First-principles data

r2SCAN+rVV10 shifted to the HSE06 gap gives SrCaZnBi₂ (#36) a refractive index at long wavelengths of 3.77, an electronic permittivity of 14.2, a refractive index at 589 nm of 4.59, a birefringence at long wavelengths of 0.060, a birefringence at 589 nm of 0.108 and an onset of direct absorption at 1 per μm of 0.45 eV.
r2SCAN+rVV10 shifted to the HSE06 gap predicts that paraelectric SbSI (Pnma) has a refractive index at long wavelengths of 3.08, an electronic permittivity of 9.49, a refractive index at 589 nm of 3.63, a birefringence at long wavelengths of 0.625, a birefringence at 589 nm of 0.983 and an onset of direct absorption at 1 per μm of 2.42 eV. In experiments on SbSI (phase not stated), the refractive index is 2.7 (least principal value) and the electronic permittivity is 10 (along c, 295 K).
r2SCAN shifted to the HSE06 gap with spin–orbit coupling gives FrKI₂ (#166) a refractive index at long wavelengths of 1.74, an electronic permittivity of 3.01, a refractive index at 589 nm of 1.78, a birefringence at long wavelengths of 0.011, a birefringence at 589 nm of 0.013 and a Abbe number of 25.
r2SCAN+rVV10 shifted to the HSE06 gap predicts that RbBeScTe₃ (#63) has a refractive index at long wavelengths of 2.62, an electronic permittivity of 6.87, a refractive index at 589 nm of 3.02, a birefringence at long wavelengths of 0.290, a birefringence at 589 nm of 0.494 and an onset of direct absorption at 1 per μm of 1.73 eV.
r2SCAN shifted to the HSE06 gap gives KPrO₂ (#166) a refractive index at long wavelengths of 1.85, an electronic permittivity of 3.41, a refractive index at 589 nm of 1.88, a birefringence at long wavelengths of 0.095, a birefringence at 589 nm of 0.103 and a Abbe number of 35.
r2SCAN shifted to the HSE06 gap gives Rb₂Na₃ReO₆ (#12) a refractive index at long wavelengths of 1.96, an electronic permittivity of 3.85, a refractive index at 589 nm of 2.05, a birefringence at long wavelengths of 0.045, a birefringence at 589 nm of 0.051 and a Abbe number of 15.
r2SCAN shifted to the HSE06 gap predicts that CaHgCdF₆ (#102) has a refractive index at long wavelengths of 1.54, an electronic permittivity of 2.36, a refractive index at 589 nm of 1.55, a birefringence at long wavelengths of 0.029, a birefringence at 589 nm of 0.030 and a Abbe number of 52.
r2SCAN+rVV10 shifted to the HSE06 gap predicts that C₁₃H₁₃F₃O₃S (#9) has a refractive index at long wavelengths of 1.65, an electronic permittivity of 2.73, a refractive index at 589 nm of 1.68, a birefringence at long wavelengths of 0.192, a birefringence at 589 nm of 0.214 and a Abbe number of 30.
r2SCAN+rVV10 shifted to the HSE06 gap gives Cs2RbKI4 (P2/m) a refractive index at long wavelengths of 1.71, an electronic permittivity of 2.91, a refractive index at 589 nm of 1.74, a birefringence at long wavelengths of 0.004, a birefringence at 589 nm of 0.004 and a Abbe number of 27.
r2SCAN shifted to the HSE06 gap predicts that Ba₆Bi₂Te₃O₁₈ (#71) has a refractive index at long wavelengths of 2.07, an electronic permittivity of 4.27, a refractive index at 589 nm of 2.13, a birefringence at long wavelengths of 0.007, a birefringence at 589 nm of 0.011 and a Abbe number of 21.
r2SCAN+rVV10 shifted to the HSE06 gap gives C₇H₄FeN₂O₆ (#33) a refractive index at long wavelengths of 1.86, an electronic permittivity of 3.45, a refractive index at 589 nm of 1.46, a birefringence at long wavelengths of 0.409, a birefringence at 589 nm of 0.278 and an onset of direct absorption at 1 per μm of 1.82 eV.
r2SCAN shifted to the HSE06 gap gives CsAuH₄ (#15) a refractive index at long wavelengths of 1.72, an electronic permittivity of 2.97, a refractive index at 589 nm of 1.77, a birefringence at long wavelengths of 0.107, a birefringence at 589 nm of 0.118 and a Abbe number of 25.
r2SCAN+rVV10 shifted to the HSE06 gap predicts that C₁₃H₉Cu₂IN₄ (#11) has a refractive index at long wavelengths of 2.08, an electronic permittivity of 4.31, a refractive index at 589 nm of 2.23, a birefringence at long wavelengths of 0.536, a birefringence at 589 nm of 0.649 and an onset of direct absorption at 1 per μm of 2.58 eV.
r2SCAN+U shifted to the HSE06 gap gives Sr₂CoF₆ (#14) a refractive index at long wavelengths of 1.49, an electronic permittivity of 2.21, a refractive index at 589 nm of 1.50, a birefringence at long wavelengths of 0.022, a birefringence at 589 nm of 0.023 and a Abbe number of 90.
r2SCAN+rVV10 shifted to the HSE06 gap predicts that Rb₂LaCeS₄ (#10) has a refractive index at long wavelengths of 1.98, an electronic permittivity of 3.93, a refractive index at 589 nm of 2.03, a birefringence at long wavelengths of 0.087, a birefringence at 589 nm of 0.101 and a Abbe number of 26.
r2SCAN shifted to the HSE06 gap gives perovskite PrRuO₃ a refractive index at long wavelengths of 2.98, an electronic permittivity of 8.88, a refractive index at 589 nm of 2.65, a birefringence at long wavelengths of 0.075, a birefringence at 589 nm of 0.810 and an onset of direct absorption at 1 per μm of 1.75 eV.
r2SCAN+rVV10 shifted to the HSE06 gap gives cesium hexachlorobismuthate(III) (#15) a refractive index at long wavelengths of 1.79, an electronic permittivity of 3.20, a refractive index at 589 nm of 1.83, a birefringence at long wavelengths of 0.014, a birefringence at 589 nm of 0.015 and a Abbe number of 26. Measurements on it find a refractive index of 1.754 (at 589 nm, greatest principal value).
r2SCAN+rVV10 shifted to the HSE06 gap predicts that CsPbPdCl₆ (#5) has a refractive index at long wavelengths of 1.93, an electronic permittivity of 3.73, a refractive index at 589 nm of 2.07, a birefringence at long wavelengths of 0.060, a birefringence at 589 nm of 0.040 and an onset of direct absorption at 1 per μm of 2.45 eV.
r2SCAN+U shifted to the HSE06 gap gives MgZnV₂O₆ (#8) a refractive index at long wavelengths of 1.89, an electronic permittivity of 3.58, a refractive index at 589 nm of 1.94, a birefringence at long wavelengths of 0.148, a birefringence at 589 nm of 0.154 and a Abbe number of 25.
r2SCAN shifted to the HSE06 gap gives Ac2Be2SiO7 (P-421m) a refractive index at long wavelengths of 1.81, an electronic permittivity of 3.28, a refractive index at 589 nm of 1.83, a birefringence at long wavelengths of 0.021, a birefringence at 589 nm of 0.022 and a Abbe number of 64.
r2SCAN shifted to the HSE06 gap predicts that CsTl₂GaF₆ (#166) has a refractive index at long wavelengths of 1.63, an electronic permittivity of 2.67, a refractive index at 589 nm of 1.66, a birefringence at long wavelengths of 0.008, a birefringence at 589 nm of 0.007 and a Abbe number of 37.
r2SCAN shifted to the HSE06 gap predicts that dipotassium hexafluorozirconate (#15) has a refractive index at long wavelengths of 1.50, an electronic permittivity of 2.24, a refractive index at 589 nm of 1.51, a birefringence at long wavelengths of 0.034, a birefringence at 589 nm of 0.036 and a Abbe number of 90. Experimentally, it has a refractive index of 1.455 (monoclinic, at 589 nm).
r2SCAN+rVV10 shifted to the HSE06 gap gives Sb₄Se₃S₃ (#11) a refractive index at long wavelengths of 3.54, an electronic permittivity of 12.5, a refractive index at 589 nm of 4.52, a birefringence at long wavelengths of 0.506, a birefringence at 589 nm of 1.013 and an onset of direct absorption at 1 per μm of 1.68 eV.
r2SCAN shifted to the HSE06 gap gives Cu₄IBr₂Cl (#121) a refractive index at long wavelengths of 2.14, an electronic permittivity of 4.57, a refractive index at 589 nm of 2.26, a birefringence at long wavelengths of 0.006, a birefringence at 589 nm of 0.010 and an onset of direct absorption at 1 per μm of 2.38 eV.
r2SCAN shifted to the HSE06 gap predicts that Pb₄Hf₂Sb₂O₁₃ (#44) has a refractive index at long wavelengths of 2.19, an electronic permittivity of 4.81, a refractive index at 589 nm of 2.27, a birefringence at long wavelengths of 0.002, a birefringence at 589 nm of 0.004 and an onset of direct absorption at 1 per μm of 3.53 eV.
r2SCAN+U shifted to the HSE06 gap predicts that CsU2O6 (Imma) has a refractive index at long wavelengths of 1.97, an electronic permittivity of 3.87, a refractive index at 589 nm of 2.03, a birefringence at long wavelengths of 0.019, a birefringence at 589 nm of 0.016 and a Abbe number of 22.
r2SCAN+rVV10 shifted to the HSE06 gap gives Li₂Ba₂SbAs (#187) a refractive index at long wavelengths of 2.87, an electronic permittivity of 8.25, a refractive index at 589 nm of 3.83, a birefringence at long wavelengths of 0.181, a birefringence at 589 nm of 0.288 and an onset of direct absorption at 1 per μm of 1.52 eV.
r2SCAN+rVV10 shifted to the HSE06 gap predicts that K3NbO2S2 (Fmm2) has a refractive index at long wavelengths of 1.87, an electronic permittivity of 3.48, a refractive index at 589 nm of 1.93, a birefringence at long wavelengths of 0.133, a birefringence at 589 nm of 0.174 and a Abbe number of 20.
r2SCAN+U shifted to the HSE06 gap gives Cs₄MoF₇ (#12) a refractive index at long wavelengths of 1.52, an electronic permittivity of 2.30, a refractive index at 589 nm of 1.53, a birefringence at long wavelengths of 0.009, a birefringence at 589 nm of 0.009 and a Abbe number of 57.
r2SCAN shifted to the HSE06 gap gives HgCd₂F₆ (#136) a refractive index at long wavelengths of 1.58, an electronic permittivity of 2.51, a refractive index at 589 nm of 1.60, a birefringence at long wavelengths of 0.028, a birefringence at 589 nm of 0.028 and a Abbe number of 43.
r2SCAN shifted to the HSE06 gap with spin–orbit coupling gives BiI₂Br (#12) a refractive index at long wavelengths of 2.60, an electronic permittivity of 6.78, a refractive index at 589 nm of 3.28, a birefringence at long wavelengths of 0.244, a birefringence at 589 nm of 0.705 and an onset of direct absorption at 1 per μm of 2.10 eV.
r2SCAN shifted to the HSE06 gap gives La₂Si₄CN₆ (#62) a refractive index at long wavelengths of 2.32, an electronic permittivity of 5.37, a refractive index at 589 nm of 2.39, a birefringence at long wavelengths of 0.049, a birefringence at 589 nm of 0.056 and a Abbe number of 24.